Calculated properties

compound, system, theory, remark, (-1/-2) charge transition level above the a-InGaZnO4 VBM [eV]
Ga vacancy near the interface of amorphous SiO2 on amorphous InGaZnO4 (model 2), 2.4 angstroms inside the InGaZnO4 (amorphous) from interface 1, TASK, one site in one model; a metastable level in HSE06; the defect moves or rebonds away from this site; includes a wider rearrangement of the stack; the carrier is trapped on other atoms nearby; the same calculation in HSE06 missed its lab check, 1.37